Calculated properties

crystal  space group  method  result
antiperovskite La3PbC  -  r2SCAN+rVV10  K0 66 GPa
Na3AlAs2  Ibam  r2SCAN meta-GGA  rigidity modulus 15 GPa; Young's modulus 38 GPa